amorphous InGaZnO4, Zn atom (neighbours O at 1.95, 1.97, 2.11 and 2.14 Å; nearest metal Zn at 2.74 Å; 2.6 Å from the defect) at an O vacancy (charge +1; the missing O was bonded to 1 Ga and 2 Zn; nearest metals Zn at 1.8 Å, Zn at 2.6 Å, Ga at 3.5 Å, Zn at 3.6 Å and Zn at 3.6 Å) / LAK on r2SCAN geometries (remark: a learned potential made the glass; it may ionize in a larger cell; this form is never the stable one in HSE06) / net s spin on the atom (in its PAW sphere): 0.017 electrons / net p spin on the atom (in its PAW sphere): 0.023 electrons / net d spin on the atom (in its PAW sphere): 0.022 electrons
surface reaction CH2NH_ads → CHNH_ads + H_ads on single-crystal Pt(111) / rev-vdW-DF2 (remark: this method missed its lab check) / activation barrier from the adsorbed reactant: 0.72 eV / energy of the transition state relative to the gas-phase reactant: -0.85 eV
three-coordinated Si defect (2 × Si, 1 × O neighbors) near the interface of Si(001) with a SiO2/Al2O3 stack, SiO2 next to the Si, 0.5 Å into the Si from interface 4, the lower (001) face of Si against SiO2 / HISS (remark: one site in one model; shallow levels aren't counted) / stable charge with the Fermi level at the VBM of Si: 1 e / stable charge with the Fermi level at the CBM of Si: 0.00 e
perovskite (BaTiO3)_8 cell with 1 O missing and Ga occupying 2 of the Ti positions, lowest arrangement found, stress-free, space group P4mm, pseudocubic axes a ≤ b ≤ c, single domain at 0 K and fixed strain / DFT (PBEsol) (remark: the same calculation in r2SCAN+rVV10 missed its lab check; a very soft mode makes the permittivity uncertain along one axis; functionals disagree over twofold along one direction; the cell is polar, so this may be a frozen ferroelectric's response) / mean static permittivity: 279 / static permittivity along a: 406 / static permittivity along b: 406 / static permittivity along c: 25.9
gas-phase reaction Si(vinyl)(OMe)3 → Si(OMe)3 + vinyl / PBE0-D3(BJ) (remark: not checked against measurements) / bond dissociation enthalpy at 298 K: 420.5 kJ/mol / reaction entropy at 298 K and 1 bar: 183 J/(mol K)
C (Fd-3m), Cu on C's site, in its lowest form at each charge / r2SCAN meta-GGA / relaxation volume (charge 0): 9.0 Å³ / slope of the formation energy with tensile biaxial strain in the (001) plane (charge 0): -453 meV/% / slope of the formation energy with tensile strain under uniaxial stress along [110] (charge 0): -224 meV/%
clean (110) surface of molybdenum, reaction Mo(CO)6 → Mo(CO)5* + CO* at a full inhibitor layer of trimethylamine (bound by NMe3 → C3H8N* + ½ H2; 3.3 per nm²), 1.54 nm² cell, gas at 10 Pa / transition-state theory on rev-vdW-DF2//r2SCAN+rVV10 (remark: not checked against measurements; from a constrained structure, not a true saddle; the rate leaves out the wait in a deeper state, so may be far too fast; the top may be a constrained point on the way into the layer; with estimated vibrations) / log10 of the net rate per site in s⁻¹, ignoring competing reactions (150 °C): -1.0 / log10 of the net rate per site in s⁻¹, ignoring competing reactions (250 °C): -1.2 / log10 of the net rate per site in s⁻¹, ignoring competing reactions (350 °C): -1.2
a free-standing (001) film of 8 cation layers cut from polar orthorhombic (Pca21) ZrO2, polar axis c, in-plane lattice relaxed, with areas as cut, bare, faces named by its polarization as cut / r2SCAN+rVV10 (remark: not checked against measurements; the film left that phase as it relaxed, and what it became depends on the search) / mean bond length of O bound to 2 cations (at the polarization's positive face): 2.01 Å / mean Bader charge of O bound to 2 cations (at the polarization's positive face): -1.26 e / mean bond length of O bound to 3 cations (at the polarization's positive face): 2.08 Å / mean Bader charge of O bound to 3 cations (at the polarization's positive face): -1.31 e / mean bond length of O bound to 4 cations (at the polarization's positive face): 2.23 Å / mean Bader charge of O bound to 4 cations (at the polarization's positive face): -1.38 e
methylated amorphous SiO2 (a model of SiOCH), with 2.8 Si-CH3 and 1.4 OH per nm², tricarbonyl(trimethylenemethane)ruthenium adsorbed on a full inhibitor layer of (dimethylamino)dimethyl(3,3,3-trifluoropropyl)silane (bound by SiMe2(C2H4CF3)(NMe2) + H* → SiC5H10F3* + C2H7N; 0.7 per nm²), 1.45 nm² cell / transition-state theory on HSE06-D3(BJ)//r2SCAN+rVV10 (remark: not checked against measurements; one patch of a glass that a learned potential made; the slab may have a lower form; with estimated vibrations) / Arrhenius activation energy of molecular desorption (250 °C): 0.52 eV / log10 of the rate constant of molecular desorption in s⁻¹ (150 °C): 11.4 / log10 of the rate constant of molecular desorption in s⁻¹ (250 °C): 12.6
non-crystalline In–Ga–Zn oxide with [In]:[Ga]:[Zn] = 2:1:2, H atom (neighbours In at 1.87 Å (which has 4 O), In at 1.88 Å (5 O); nearest O at 2.47 and 2.68 Å; H at 2.08 Å) at an O vacancy holding two H (charge 0; as two H on metals; the missing O was bonded to 3 In and 1 Ga; nearest metals Ga at 1.9 Å, In at 2.3 Å, In at 2.6 Å, In at 2.6 Å and Ga at 3.3 Å) / r2SCAN meta-GGA (remark: such values missed their lab check, which had only other elements; a learned potential made the glass) / quadrupole coupling C_Q of ²H: 0.074 MHz / field-gradient asymmetry η: 0.04
single Pd-for-Sc substitution 2.6 Å under the mixed Al–Sc termination of Al3Sc(111) / BEEF-vdW on rescaled rev-vdW-DF2 geometries (remark: the same calculation in rev-vdW-DF2 missed its lab check on pure metals) / substitution energy (Pd taken from solid Pd, Sc returned to solid Sc): 0.67 eV / segregation energy (from the like site 4.9 Å deep, negative if this site is favored): -0.57 eV
rutile-structured TiO2 with Ti-site Zr substitution (1 in 8 f.u.), (101) film clamped to the lattice of SnO2, space group P1, the ideal rutile cell's axes / r2SCAN+rVV10 (remark: not checked against measurements; for one orientation of the dopants; undoped rutile TiO2 comes out much too soft; includes local shifts around the defects) / mean polar displacement of Ti along a: 0.032 Å / mean polar displacement of Ti along b: 0.024 Å / mean polar displacement of Ti along c: 0.011 Å